Task: estimate the HSE12s result for Hf$_4$C$_2$AsTe (P$\bar{6}$m2).
Answer: electronic density of states near the Fermi level (within about 0.2 eV) 0.246 states/eV per atom

Q: What does PBEsol give for the (010) Ba$_2$CoN$_2$ surface (C2/m) (thickness t = 11.2 Å)?
A: The electronic density of states near the Fermi level (within about 0.2 eV) is 0.576 states/eV per atom, the near-E$_F$ spin polarization is -32.26 % and the largest single-site spin moment (m$_{max}$) is 0.937 μB.